Calculated properties

freestanding (01-12)-oriented α-Ga2O3 (corundum structure, R-3c) film 6 cation layers thick, indices defined for lattice constants 5.0, 5.0, 13.4 Å, nothing adsorbed; r2SCAN+rVV10 (remark: not checked against measurements); tensile (+) or compressive (−) surface stress along the cell's 4.99 Å axis: -0.05 N/m; surface stress τ transverse to the 4.99 Å unit-cell edge (τ > 0 tensile): 1.66 N/m; absolute shear surface stress along the 4.99 Å lattice vector: 0.00 N/m